DFT results

Task: estimate the PBEsol result for Rh3Co13 (Cmm2, orthorhombic) (-1% biaxial strain in the (010) plane).
Answer: distance from Rh to its farthest first-shell neighbor 2.604 Å and perpendicular strain ε⊥ along the (010) normal 0.674 %

Task: estimate the r2SCAN result for CeY3Rh4P4 (C2, monoclinic) (+2% biaxial strain in the (001) plane).
Answer: distance from Rh to its farthest first-shell neighbor 2.391 Å and perpendicular strain ε⊥ along the (001) normal -2.120 %

Q: What does r²SCAN+rVV10 give for RhMnNi2Se8 (C2/m, monoclinic) (at 1 GPa) (remark: not the ground state)?
A: The distance from Rh to its farthest first-shell neighbor is 2.468 Å and the volumetric change is -1.951 %.

Task: estimate the r2SCAN result for Rh4CuAl3 (Pmmm, orthorhombic).
Answer: distance from Rh to its farthest first-shell neighbor 2.996 Å

Task: estimate the r2SCAN result for Rh6Pt (C2/m) (-0.8% uniaxial strain along [010]).
Answer: distance from Rh to its farthest first-shell neighbor 2.743 Å and mean lateral strain ε_lat 0.261 %

Q: What does r2SCAN give for TaMoRh8 (Cmmm, orthorhombic)?
A: The distance from Rh to its farthest first-shell neighbor is 2.744 Å.

Q: What does PBEsol give for RhCoRu2Ni2 (Cm, monoclinic) (at 8 GPa)?
A: The distance from Rh to its farthest first-shell neighbor is 2.619 Å and the volumetric change is -2.708 %.

Q: What does PBEsol give for Co4RhNiAl6 (Imm2, orthorhombic) (-1% uniaxial strain along [001])?
A: The distance from Rh to its farthest first-shell neighbor is 2.877 Å and the mean lateral strain ε_lat is 0.312 %.

Task: estimate the r2SCAN result for RhSn2 (Cmce, orthorhombic) (+1% uniaxial strain along [100]).
Answer: distance from Rh to its farthest first-shell neighbor 2.931 Å and mean lateral strain ε_lat -0.259 %

Q: What does r2SCAN give for Rh2Pt4In7Sn (Pm) (-1.6% uniaxial strain along [100])?
A: The distance from Rh to its farthest first-shell neighbor is 2.792 Å and the mean lateral strain ε_lat is 0.719 %.

Task: estimate the r2SCAN result for Ru5Rh (C2/m, monoclinic) (+2.4% biaxial strain in the (001) plane).
Answer: distance from Rh to its farthest first-shell neighbor 2.766 Å and perpendicular strain ε⊥ along the (001) normal -1.757 %

Q: What does r2SCAN give for Rh3NiAl6 (Amm2)?
A: The distance from Rh to its farthest first-shell neighbor is 3.085 Å.

Q: What does r2SCAN give for Rh5Sn3 (Cmmm) (-2.4% biaxial strain in the (001) plane)?
A: The distance from Rh to its farthest first-shell neighbor is 3.063 Å and the perpendicular strain ε⊥ along the (001) normal is 2.418 %.

Q: What does r2SCAN give for Co2RhNi2Al5 (Amm2, orthorhombic) (-1% biaxial strain in the (010) plane)?
A: The distance from Rh to its farthest first-shell neighbor is 2.897 Å and the perpendicular strain ε⊥ along the (010) normal is 0.590 %.

Q: What does r2SCAN give for Sc3CoRh2Pt6 (C2/m, monoclinic) (-1.2% biaxial strain in the (001) plane)?
A: The distance from Rh to its farthest first-shell neighbor is 2.853 Å and the perpendicular strain ε⊥ along the (001) normal is 0.774 %.

Task: estimate the r2SCAN result for CaRhSe3 (Cmcm, orthorhombic) (+2% biaxial strain in the (001) plane).
Answer: distance from Rh to its farthest first-shell neighbor 2.538 Å and perpendicular strain ε⊥ along the (001) normal -1.553 %